Ag5In (R3m, rhombohedral), tin atom occupying an indium lattice site, 1 in 4 | HSE12s (remark: doubtful) | near-Fermi-level density of states (DOS, window half-width ≈ 0.4 eV) 0.230 states/eV per atom
(101)-oriented CrTi2 surface (I4/mmm, tetragonal), 5.8 Å film | LDA | workfunction 3.35 eV
Nb3SnS6 (P6322), neutral Nb interstitial, 40-atom cell | PBEsol | near-Fermi-level density of states (DOS, window half-width ≈ 0.4 eV) 0.306 states/eV per atom
Pd13Sn2 (P-1, triclinic) | r2SCAN | E_f -0.30 eV/atom
Al3Cu4GaTe8 (C2, monoclinic) | HSE06 | calculated band-gap energy 1.67 eV
Al7Y3Zn4 (C2/m, monoclinic), gallium atom occupying a zinc lattice site (9-fold site), 1 in 12 | PBEsol | energy of substitution -0.19 eV
Ni8AgCu4Sn3 (Pmmm), Ga substituting for Ni (next to 2 Ag, 4 Cu, 4 Ni and 2 Sn), 1 in 16 | r2SCAN+rVV10 | energy of substitution 0.08 eV
AuCl2Cs4H (P2/m, monoclinic), sulfur atom occupying a chlorine lattice site (site 1 of 2), 1 in 8 | HSE06 | calculated largest eigenvalue gap in the neighborhood of the Fermi level 2.193 eV | calculated E_gap (HOMO-LUMO) 1.030 eV | net magnetic moment of the simulation cell (spin only) 1 Bohr magnetons | largest single-site spin moment (m_max) 0.897 Bohr magnetons
C4Hf8N (R-3m, rhombohedral), silicon atom occupying a carbon lattice site (site 1 of 2), 1 in 8 | PBEsol | energy of substitution 2.57 eV
In3GaAs4 (P3m1), (11-20) surface, 6.3 Å film | PET-OMat-S+D3(BJ) (machine-learned potential) | surface energy 0.62 J/m^2
cubic double perovskite Ba2MoO6Y, tin atom occupying a molybdenum lattice site, 1 in 4 | r2SCAN | lattice parameter a 8.421 Å | doped-site bond distance d_avg, averaged over the 6 nearest neighbours 2.053 Å | lattice volume change on a per-atom basis 1.049 %
YRuZn2 (I4/mmm), Hg substituting for Zn, 1 in 16 | r2SCAN+SOC | near-Fermi-level density of states (DOS, window half-width ≈ 0.4 eV) 0.358 states/eV per atom